First-principles data

bare Co(0001), surface Co atom (bonded to 9 Co, and to F of the adsorbate; 0.1 Å above the adsorbate-free surface's top heavy atom; one of 3 alike) beside intact adsorbed MoF6, coverage 1.19 per nm²
functional: RPBE ΔSCF on r2SCAN+rVV10 geometries
remark: its lab check passed, but had no case like this; at best metastable, as a reacted form is lower; about the mean of a spin-split line
core-level Co 2p3/2 binding-energy shift (relative to the substrate's own line): -0.18 eV

bare CoSi2(111), ending in a Si-Co-Si trilayer, surface Co atom (bonded to 7 Si, and to C of the adsorbate; 0.3 Å below the adsorbate-free surface's top heavy atom) beside intact adsorbed W(CO)6, coverage 0.91 per nm²
functional: r2SCAN ΔSCF on r2SCAN+rVV10 geometries
remark: its lab check passed, but had no case like this; partly dissociated, with a bond stretched by over 18%; at best metastable, as a reacted form is lower
core-level Co 2p3/2 binding-energy shift (relative to the substrate's own line): 0.53 eV
initial-state part of the Co 2p3/2 shift (relative to the substrate's own line): 0.58 eV
final-state (screening) part of the Co 2p3/2 shift (relative to the substrate's own line): -0.05 eV